Calculated properties

| Formula | System | Functional | Remark | Initial-state contribution to the O 1s binding energy shift from the average over O atoms in the defect-free film [eV] | Initial-state O 1s core-level binding energy shift relative to the same atom in the defect-free structure [eV] |
|---|---|---|---|---|---|
| low-density non-crystalline InGaZnO$_{4}$ (mass density 4.75 g/cm³) | O atom (bonded to 1 In, 1 Ga and 1 Zn; 3.17 Å from the defect) at an O vacancy holding one H (charge +1; as H on metal; the missing O was bonded to 2 In and 1 Ga; nearest metals Ga at 1.7 Å, In at 2.0 Å, In at 2.4 Å, Ga at 3.3 Å and Zn at 3.8 Å) | r²SCAN | not checked against measurements; a learned potential made the glass; without the cell's charged background, about 0.2 eV higher per unit of positive charge; with the core hole its sign may differ | 0.61 | 0.37 |